First-principles data

1. clean MgO(100) slab, N atom (in a molecule with no bond to the surface; bonded to 2 C and Hf; one of 3 alike) of intact adsorbed HfCp(NMe2)3, coverage 0.71 per nm²: HSE06 ΔSCF on r²SCAN+rVV10 geometries (remark: its lab check passed, but had no case like this) BE(N 1s) relative to E_vac of the surface prior to adsorption (single-line experimental calibration) 402.98 eV
2. GaN(10-10) with coadsorbed NH2 and H, one on each first-layer Ga and N atom, respectively, surface N atom (bonded to 2 H and Ga, and to Ga of the adsorbate; donating 2 H bonds to N; level with the adsorbate-free surface's top heavy atom) beside the adsorbed product of the step N-GaMe2* + NH3 → N-GaMe(NH2)* + CH4 (earlier: GaMe3 binds at N-H and loses Me as CH4), coverage 1.01 per nm²: PBEsol ΔSCF on r²SCAN+rVV10 geometries (remark: its lab check passed, but had no case like this; the product may have lower forms) BE(N 1s) relative to E_vac of the surface prior to adsorption (single-line experimental calibration) 402.59 eV, ΔBE(N 1s) vs. the substrate peak 1.36 eV
3. NH2-functionalized α-cristobalite SiO2(101) (4.9 groups/nm²), surface N atom (bonded to 2 H and Si, and to Al of the adsorbate; donating an H bond to N; 0.4 Å below the adsorbate-free surface's top heavy atom) beside the adsorbed product of the step N-H* + AlCl3 → N-AlCl2* + HCl, coverage 0.61 per nm²: r²SCAN ΔSCF on r²SCAN+rVV10 geometries (remark: its lab check passed, but had no case like this; one of several forms of this termination; the surface is metastable, as it has a lower form; the product may have lower forms) BE(N 1s) relative to E_vac of the surface prior to adsorption (single-line experimental calibration) 404.48 eV
4. bare (0001) β-Si3N4, surface N atom (bonded to 3 Si, and to Si of the adsorbate; level with the adsorbate-free surface's top heavy atom) beside intact adsorbed SiF4, coverage 0.67 per nm²: r²SCAN ΔSCF on r²SCAN+rVV10 geometries (remark: its lab check passed, but had no case like this; the surface is metastable, as it has a lower form; partly dissociated, with a bond stretched by over 18%; at best metastable, as a reacted form is lower) BE(N 1s) relative to E_vac of the surface prior to adsorption (single-line experimental calibration) 404.81 eV, ΔBE(N 1s) vs. the substrate peak 2.18 eV, N 1s core-level shift excluding final-state screening, relative to the same line of the substrate 2.11 eV, final-state contribution to the N 1s core-level shift relative to the substrate peak 0.07 eV
5. TiN(001)/a-Ta2O5/TiN(001) stack, mean line of the regular N atoms inside the electrode in a stack: LAK ΔSCF on r²SCAN geometries (remark: one small model of the interface) N 1s CEBE (zero at EF, scale calibrated to one measured line) 397.10 eV
6. θ-TaN(0001), with a full layer of NH in the places of the next N, surface N atom (bonded to 3 Ta, and to Hf of the adsorbate; level with the adsorbate-free surface's top heavy atom) beside the adsorbed product of the step N-H* + Hf(NMe2)4 → N-Hf(NMe2)3* + HNMe2, coverage 1.12 per nm²: PBEsol ΔSCF on r²SCAN+rVV10 geometries (remark: its lab check passed, but had no case like this; an idealized termination; the program warned about the relaxation's electronic state; the slab is probably too thin, so it may be 0.4 eV off; the product may have lower forms) binding energy of the N 1s photoemission line (zero at the Fermi level, calibrated using one measured line) 395.89 eV, ΔBE(N 1s) vs. the substrate peak -2.33 eV
7. O-enriched TiN(001)/monoclinic HfO2(010)/TiN(001) heterostructure (O excess of 3.7 nm⁻²), N atom (bonded to 5 Ti at 2.05 to 2.10 Å; 2.2 Å from the defect's centre; 4.2 Å into the electrode from the electrode's outer plane) at a Ti vacancy (4.2 Å into the electrode from the electrode's outer plane) in a stack: LAK ΔSCF on r²SCAN geometries (remark: atoms' shifts narrowly missed their lab check; one small model of the interface) N 1s CEBE (zero at EF, scale calibrated to one measured line) 396.48 eV, N 1s XPS peak shift on the binding-energy scale, measured from the mean position inside the defect-free electrode -0.62 eV
8. clean Cu(100), N atom (bonded to 2 C and Si, and to Cu of the surface) of intact adsorbed SiMe3(NMe2), coverage 0.99 per nm²: PBEsol ΔSCF on r²SCAN+rVV10 geometries (remark: its lab check passed, but had no case like this; the hole is probably overscreened in this small cell) binding energy of the N 1s photoemission line (zero at the Fermi level, calibrated using one measured line) 399.31 eV
9. Si(100)-2×1 surface saturated with H–Si–Si–OH dimers, all oriented the same way within a row, N atom (in a molecule with no bond to the surface; bonded to 2 C and Hf; one of 3 alike) of intact adsorbed HfCp(NMe2)3, coverage 0.85 per nm²: PBEsol ΔSCF on r²SCAN+rVV10 geometries (remark: its lab check passed, but had no case like this; the surface is metastable, as it has a lower form) BE(N 1s) relative to E_vac of the surface prior to adsorption (single-line experimental calibration) 403.11 eV
10. chlorine-passivated Ge(100)-2×1 surface with a single Cl on every dimer atom, N atom (in C8H24HfN4; bonded to 2 C and Hf, and to Ge of the surface) of reacted Hf(NMe2)4 (turned into C8H24ClHfN4 (with Cl from the slab, on Ge)), coverage 0.78 per nm²: HSE06 ΔSCF on r²SCAN+rVV10 geometries (remark: its lab check passed, but had no case like this; other products may be lower) BE(N 1s) relative to E_vac of the surface prior to adsorption (single-line experimental calibration) 404.44 eV
11. H/Ru(0001) (1 ML, fcc hollow), N atom (in a molecule with no bond to the surface; bonded to N and C) of intact adsorbed benzotriazole, coverage 0.99 per nm²: RPBE ΔSCF on r²SCAN+rVV10 geometries (remark: its lab check passed, but had no case like this; a charge-transfer final state, so the main line may lie higher) binding energy of the N 1s photoemission line (zero at the Fermi level, calibrated using one measured line) 398.70 eV
12. hydroxylated (-111) face of monoclinic-phase HfO2 bearing 2.3 terminal and 2.3 bridging OH groups per square nanometer, N atom (in C4H12GaN2; bonded to 2 C and Ga, and to Hf of the surface; one of 2 alike) of the adsorbed product of the step O-H* + Ga(NMe2)3 → O-Ga(NMe2)2* + HNMe2, coverage 0.76 per nm²: HSE06 ΔSCF on r²SCAN+rVV10 geometries (remark: its lab check passed, but had no case like this; the product may have lower forms) BE(N 1s) relative to E_vac of the surface prior to adsorption (single-line experimental calibration) 403.68 eV
13. hydroxylated bixbyite In2O3(111), with 3.4 bridging OH per nm², N atom (in C4H13N2Si; bonded to 2 C and Si, and to In of the surface) of the adsorbed product of the step O-H* + SiH(NMe2)3 → O-SiH(NMe2)2* + HNMe2, coverage 0.56 per nm²: r²SCAN ΔSCF on r²SCAN+rVV10 geometries (remark: its lab check passed, but had no case like this; the product may have lower forms) BE(N 1s) relative to E_vac of the surface prior to adsorption (single-line experimental calibration) 403.45 eV
14. orthorhombic Hf0.5Zr0.5O2 thin film between (111)-oriented TiN electrodes, N atom (bonded to 2 Ti at 2.10 to 2.16 Å and 3 Zr at 2.16 to 2.26 Å; 2.4 Å from the defect's centre; 1.3 Å outside the electrode's outer plane that the polarization points towards) at a Ti vacancy (in the electrode's outer plane that the polarization points towards) in a stack: r²SCAN ΔSCF (remark: atoms' shifts narrowly missed their lab check; one small model of the interface; atoms move off their sites; the stack's own moments are left out) N 1s CEBE (zero at EF, scale calibrated to one measured line) 396.96 eV, N 1s XPS peak shift on the binding-energy scale, measured from the mean position inside the defect-free electrode -0.11 eV
15. a-Al2O3/a-InGa3Zn2O8 stack, added N atom (bonded to 1 H at 1.01 Å and 3 Al at 1.81 to 1.94 Å; 0.8 Å into the amorphous Al2O3 from the interface) at an O vacancy with added NH (charge 0; 0.6 Å into the amorphous Al2O3 from the interface) in a stack: r²SCAN ΔSCF on HSE06 geometries (remark: atoms' shifts narrowly missed their lab check; one small model of the interface; includes a wider rearrangement of the stack) core-level N 1s binding energy (on a scale that puts the mean O 1s line of the amorphous Al2O3 at 531 eV, calibrated to one measured line of each element) 397.24 eV
16. hydroxylated w-ZnO(0001) with a bridging OH coverage of 5.6 nm⁻², N atom (in H3N2; bonded to 2 H and N, and to Zn of the surface; donating an H bond to O) of the adsorbed product of the step OH* + N2H4 → NHNH2* + H2O, coverage 0.92 per nm²: r²SCAN ΔSCF on r²SCAN+rVV10 geometries (remark: the slab has an unscreened polarization field; the slab's own field lowers the top's lines by roughly 0.2 eV against the substrate's; the product may have lower forms) BE(N 1s) relative to E_vac of the surface prior to adsorption (single-line experimental calibration) 403.40 eV
17. NH-terminated TiN(111) (1 ML of NH on the sites of the next N layer), surface N atom (bonded to 3 Ti, and to Ti of the adsorbate; 0.1 Å above the adsorbate-free surface's top heavy atom) beside the adsorbed product of the step N-H* + TiF4 → N-TiF3* + HF, coverage 1.08 per nm²: r²SCAN ΔSCF on r²SCAN+rVV10 geometries (remark: its lab check passed, but had no case like this; an idealized termination; the product may have lower forms) binding energy of the N 1s photoemission line (zero at the Fermi level, calibrated using one measured line) 396.51 eV, ΔBE(N 1s) vs. the substrate peak -0.71 eV, N 1s core-level shift excluding final-state screening, relative to the same line of the substrate -0.97 eV, final-state contribution to the N 1s core-level shift relative to the substrate peak 0.26 eV
18. amorphous Al2O3 with 7.2 OH groups/nm², N atom (bonded to 2 C and Zr; one of 3 alike) of intact adsorbed Zr(NMe2)4, coverage 0.45 per nm²: PBEsol ΔSCF on r²SCAN+rVV10 geometries (remark: its lab check passed, but had no case like this; one small patch, and a learned potential made the glass; the surface is metastable, as it has a lower form; at best metastable, as a reacted form is lower) BE(N 1s) relative to E_vac of the surface prior to adsorption (single-line experimental calibration) 403.09 eV
19. monoclinic ZrO2(-111) hydroxylated to 4.5 bridged OH groups/nm², N atom (bonded to H, C and Si, and to Zr of the surface) of intact adsorbed SiH2(NHtBu)2, coverage 0.75 per nm²: PBEsol ΔSCF on r²SCAN+rVV10 geometries (remark: its lab check passed, but had no case like this; a bond of the surface opens) BE(N 1s) relative to E_vac of the surface prior to adsorption (single-line experimental calibration) 403.09 eV
20. clean AlN(10-10) slab, surface N atom (bonded to H and 3 Al; level with the adsorbate-free surface's top heavy atom) beside the adsorbed product of the step N2H4 → NHNH2* + H* (N2H4 dissociates at a bond to H), coverage 1.08 per nm²: PBEsol ΔSCF on r²SCAN+rVV10 geometries (remark: its lab check passed, but had no case like this; the product may have lower forms) BE(N 1s) relative to E_vac of the surface prior to adsorption (single-line experimental calibration) 402.43 eV, ΔBE(N 1s) vs. the substrate peak 1.07 eV
21. anatase TiO2(001) hydroxylated to 4.7 terminal OH groups/nm², N atom (bonded to 2 C and Si, and to Ti of the surface) of intact adsorbed trimethyl(pyrrolidino)silane, coverage 0.78 per nm²: PBEsol ΔSCF on r²SCAN+rVV10 geometries (remark: its lab check passed, but had no case like this; the real surface's full reconstruction is left out; at best metastable, as a reacted form is lower) BE(N 1s) relative to E_vac of the surface prior to adsorption (single-line experimental calibration) 403.99 eV
22. bare β-Ga2O3(010), N atom (bonded to 2 C, and to Ga of the surface) of intact adsorbed pyridine, coverage 0.73 per nm²: r²SCAN ΔSCF on r²SCAN+rVV10 geometries (remark: its lab check passed, but had no case like this; the surface is metastable, as it has a lower form; less sure, as electrons probably drifted into a level that the hole pulls down) BE(N 1s) relative to E_vac of the surface prior to adsorption (single-line experimental calibration) 406.24 eV
23. amorphous InGaZnO4 with 6.9 OH per nm², N atom (bonded to 2 C and Hf, and to Ga of the surface) of intact adsorbed Hf(NEtMe)4, coverage 0.43 per nm²: r²SCAN ΔSCF on r²SCAN+rVV10 geometries (remark: its lab check passed, but had no case like this; one small patch, and a learned potential made the glass; the surface is metastable, as it has a lower form; at best metastable, as a reacted form is lower) BE(N 1s) relative to E_vac of the surface prior to adsorption (single-line experimental calibration) 403.28 eV
24. bare RuAl(110), N atom (bonded to 2 H and C, and to Ru of the surface) of intact adsorbed EtNH2, coverage 1.00 per nm²: r²SCAN ΔSCF on r²SCAN+rVV10 geometries (remark: its lab check passed, but had no case like this) binding energy of the N 1s photoemission line (zero at the Fermi level, calibrated using one measured line) 399.99 eV
25. W(110)-(2×1)-O (θ = 1/2, 3-fold hollow sites), N atom (in C6H18HfN3; bonded to 2 C and Hf, and to W of the surface) of the adsorbed product of the step Hf(NMe2)4 → Hf(NMe2)3* + NMe2*, coverage 0.88 per nm²: r²SCAN ΔSCF on r²SCAN+rVV10 geometries (remark: its lab check passed, but had no case like this; the product may have lower forms) binding energy of the N 1s photoemission line (zero at the Fermi level, calibrated using one measured line) 398.31 eV
26. amorphous Si2N2O terminated with 1.7 NH2, 3.4 OH and 3.4 NH per nm², surface N atom (bonded to 2 H and Si, and to C of the adsorbate; donating 2 H bonds to N; 0.7 Å below the adsorbate-free surface's top heavy atom) beside intact adsorbed butanal, coverage 0.85 per nm²: HSE06 ΔSCF on r²SCAN+rVV10 geometries (remark: its lab check passed, but had no case like this; one small patch, and a learned potential made the glass; the surface is metastable, as it has a lower form) BE(N 1s) relative to E_vac of the surface prior to adsorption (single-line experimental calibration) 404.85 eV, ΔBE(N 1s) vs. the substrate peak 2.59 eV
27. clean Ir(111), N atom (bonded to 2 C and Al) of intact adsorbed Al(NMe2)3, coverage 0.98 per nm²: PBEsol ΔSCF on r²SCAN+rVV10 geometries (remark: its lab check passed, but had no case like this) binding energy of the N 1s photoemission line (zero at the Fermi level, calibrated using one measured line) 397.22 eV
28. clean Ta(110), N atom (bonded to 2 C and Hf) of intact adsorbed HfCp(NMe2)3, coverage 0.81 per nm²: r²SCAN ΔSCF on r²SCAN+rVV10 geometries (remark: its lab check passed, but had no case like this; partly dissociated, with a bond stretched by over 18%; the hole is probably overscreened in this small cell; a charge-transfer final state, so the main line may lie higher) binding energy of the N 1s photoemission line (zero at the Fermi level, calibrated using one measured line) 398.24 eV
29. metal-insulator-metal stack (amorphous Al2O3, TaN(001) electrodes, O excess of 4.8 atoms/nm²), N atom (bonded to 4 Ta at 2.03 to 2.38 Å and 1 La at 2.51 Å; bonded to the added La; in the electrode's outer plane) at La on Ta's site (0.8 Å outside the electrode's outer plane) in a stack: PBEsol ΔSCF on r²SCAN geometries (remark: atoms' shifts narrowly missed their lab check; one small model of the interface; the stack has a lower, rebuilt form; includes a wider rearrangement of the stack; atoms move off their sites) N 1s CEBE (zero at EF, scale calibrated to one measured line) 397.21 eV, N 1s XPS peak shift on the binding-energy scale, measured from the mean position inside the defect-free electrode -1.21 eV, ΔE_init(N 1s) relative to the mean binding energy inside the electrode of the defect-free cell -1.23 eV, screening contribution to the N 1s binding-energy shift, referenced to the average inside the electrode of the defect-free stack 0.02 eV
30. clean InAs(110) slab, N atom (in NH2; bonded to 2 H, and to In of the surface) of the adsorbed product of the step NH3 → NH2* + H* (NH3 dissociates at a bond to H), coverage 0.64 per nm²: r²SCAN ΔSCF on r²SCAN+rVV10 geometries (remark: its lab check passed, but had no case like this; the product may have lower forms) BE(N 1s) relative to E_vac of the surface prior to adsorption (single-line experimental calibration) 401.43 eV
31. hydroxylated hexagonal La2O3(0001) (10.0 OH/nm²), N atom (in C9H24HfN3; bonded to 2 C and Hf; accepting an H bond from O; one of 3 alike) of the adsorbed product of the step O-H* + Hf(NEtMe)4 → O-Hf(NEtMe)3* + HNEtMe, coverage 0.83 per nm²: r²SCAN ΔSCF on r²SCAN+rVV10 geometries (remark: its lab check passed, but had no case like this; one of several forms of this termination; the surface is metastable, as it has a lower form; the product may have lower forms; a little less sure, as it converged slowly) BE(N 1s) relative to E_vac of the surface prior to adsorption (single-line experimental calibration) 401.24 eV
32. bare 4H-SiC(11-20), N atom (bonded to 2 C and Hf) of intact adsorbed Hf(NMe2)4, coverage 0.93 per nm²: PBEsol ΔSCF on r²SCAN+rVV10 geometries (remark: its lab check passed, but had no case like this; partly dissociated, with a bond stretched by over 18%) BE(N 1s) relative to E_vac of the surface prior to adsorption (single-line experimental calibration) 404.54 eV